First-principles data

At the r²SCAN+rVV10 level, the band of the Hf-O stretch of OH bonded to Hf (one mode per cell) at the reacting site after the step (O)2Hf(NEtMe)2* + H2O → (O)2Hf(NEtMe)(OH)* + HNEtMe (earlier: Hf(NEtMe)4 binds at O-H and loses NEtMe as HNEtMe, then the grafted group loses NEtMe as HNEtMe to another O-H) on a-SiO<sub>2</sub> (4.1 OH/nm²) (cell area 1.5 nm²) (remark: one small patch, and a learned potential made the glass; the product may have lower forms) shows an avg. bond length (stretching bonds) of 1.922 angstrom and a Cartesian interatomic force constant along the bond of 25.2 eV/Å².